Computed values

We ran HSE06 on MgAuZn2 (I-4m2) and found that its computed band gap is 0.00 eV.

When CaCdZn<sub>2</sub>S<sub>4</sub> (#38) (+1.5% uniaxial strain along [100], other dimensions held) is calculated with HSE06, the computed band gap is 2.74 eV.

We ran MN12-SX on rock salt AlN and found that its computed band gap is 6.70 eV. Measurements on AlN (P63mc) find a band gap of 6.1 eV.

We ran HSE06 on Pt3Cu2Ga (P2/m) and found that its computed band gap is 0.00 eV.

When SrCdO2 (Pnma) is calculated with DD-RSH-CAM, the computed band gap is 3.04 eV.

When ordered Ge<sub>0.5</sub>Si<sub>0.5</sub>C (#187) (at 3 GPa) is calculated with r²SCANh, the computed band gap is 2.07 eV.

We ran LDA on Ca<sub>3</sub>AgMg<sub>2</sub> (#123) (on the lattice of Ca3AgIn2) and found that its computed band gap is 0.00 eV.

When SrNiRuGe<sub>2</sub> (#119) (+1.5% biaxial strain in the (001) plane) is calculated with HSE06, the computed band gap is 0.00 eV.